Simulation summary

compound  system  theory  remark  electromechanical coupling factor kt² [%]
wurtzite AlN doped with 8.33% B on the cation sites  (0001) film, -1% biaxial strain, one Al44B4N48 SQS  r²SCAN+rVV10  this method missed its lab check  3.6
wurtzite GaN with Si on 18.8% of the cation sites and compensating vacancies on 6.25% of the cation sites  stress-free, one quasi-random Ga36Si9N48 cell  DFT (r2SCAN)  not checked against measurements  1.6
Mg/Si co-substituted wurtzite Al0.75Sc0.25N with cation-site fractions of 8.33% Mg and 8.33% Si  fully relaxed, single Al28Sc12Si4Mg4N48 SQS  r²SCAN+rVV10  this method missed its lab check  16.2
Zn0.67Mg0.33O (wurtzite, [V_O] = 4.17% of O sites, uncompensated)  fully relaxed, single Zn32Mg16O46 SQS  DFT-PBEsol  not checked against measurements  11.2